Task: estimate the ωB97M-V//r2SCAN+rVV10 result for the reaction O-H* + Hf(OiPr)4 → O-Hf(OiPr)3* + iPrOH (Hf(OiPr)4 = tetraisopropoxohafnium) at a full inhibitor layer of aniline (bound by aniline + OH* → C6H6N* + H2O; 4.2 per nm²), less one molecule per cell, on OH-terminated amorphous HfO₂ (6.7 OH nm⁻²) (1.19 nm² supercell) (remark: not checked against measurements; a surface atom is drawn up, over an unknown barrier; one patch of a glass that a learned potential made).
Answer: reaction energy (from the separated reactants to the adsorbed products) -0.71 eV and reaction energy (from the separated reactants to the separated products) 0.19 eV

Q: What does r2SCAN+rVV10 give for the reaction C7H5O2* + H* → PhCOOH at a full inhibitor layer of benzoic acid (bound by PhCOOH + OH* → C7H5O2* + H2O; 3.4 per nm²) on amorphous SiO2 with 4.1 OH per nm² (1.45 nm² cell) (remark: this method missed its lab check on layers' densities and losses; one patch of a glass that a learned potential made; the slab has a lower form)?
A: The reaction energy (to the adsorbed products) is 0.89 eV, the reaction energy (to the separated products) is 1.82 eV and the desorption energy of the gaseous product is 0.93 eV.